Calculated properties

optB86b-vdW run on TaPb2ScO6 (P4/mmm, No. 123) (remark: doubtful) finished: CBM effective mass = 0.45 m₀